HfYLiS4 [Imma, orthorhombic] by r²SCAN -> dNN(Li–S) 2.43 angstrom, dNN(Hf–S) 2.54 angstrom, dNN(Y–S) 2.71 angstrom